Computed values

| crystal | functional | remark | energy of adsorption from the free atom (negative for stable adsorption) [eV] |
|---|---|---|---|
| single Zr adatom on clean TaC(100) | r²SCAN+rVV10 | this method missed its lab check on metal adatoms | -4.426 |
| isolated Sn adatom on the clean p(2×2) buckled-dimer Si(100) surface | r²SCAN+rVV10 | this method missed its lab check on metal adatoms | -3.484 |
| chlorine adatom on silver (110) | RPBE | not checked against measurements | -2.874 |
| tin adatom on magnesium (0001) | PBEsol | the same calculation in r2SCAN+rVV10 missed its lab check on metal adatoms | -3.143 |
| a single Mo adatom on Al(111) with Pd in a quarter of its top layer | r²SCAN+rVV10 | this method missed its lab check on metal adatoms; the adatom is partly embedded, or the surface buckles under it; functionals disagree on its spin; the added element's arrangement is assumed | -3.116 |
| isolated Y adatom on O-terminated TiN(111) (a full O monolayer in place of the next N layer) | RPBE | the same calculation in r2SCAN+rVV10 missed its lab check on metal adatoms; an idealized termination | -5.627 |
| single Co adatom on Mo(110) with Cr in a quarter of its top layer | PBEsol | the same calculation in r2SCAN+rVV10 missed its lab check on metal adatoms; the program warned about an electronic state; functionals disagree on its spin; the added element's arrangement is assumed | -5.406 |
| single titanium adatom on rhodium (111) subjected to 3% in-plane biaxial compression | r²SCAN+rVV10 | this method missed its lab check on metal adatoms; the slab's magnetism may be an artefact | -6.062 |
| a single Hf adatom on bare β-Si3N4(0001) | rev-vdW-DF2 | the same calculation in r2SCAN+rVV10 missed its lab check on metal adatoms; the adatom is metastable, as it's lower once it enters or rearranges the surface; the surface is metastable, as it has a lower form | -8.175 |
| Zr adatom on single-layer 1T-HfS2 | rev-vdW-DF2 | the same calculation in r2SCAN+rVV10 missed its lab check on metal adatoms | -5.470 |
| single Mo adatom on Cu(111) with Co in a quarter of its top layer | r²SCAN+rVV10 | this method missed its lab check on metal adatoms; functionals disagree on its spin; the added element's arrangement is assumed | -2.861 |
| niobium adatom on rhenium (0001) | RPBE | the same calculation in r2SCAN+rVV10 missed its lab check on metal adatoms | -5.730 |